DFT results

LDA (VWN) gives a N-on-O substitution (NO) in CuO (P4₂/mmc) (25% N doping) a D(E) averaged from about 0.4 eV below to about 0.4 eV above E_F of 0.461 states/eV per atom. r²SCAN gives HfV₃O₈ (Pmmm) a D(E) averaged from about 0.4 eV below to about 0.4 eV above E_F of 0.440 states/eV per atom, a spin polarization near the Fermi level of 99.92 % and a maximum spin magnetic moment on a single atom of 1.147 Bohr magnetons.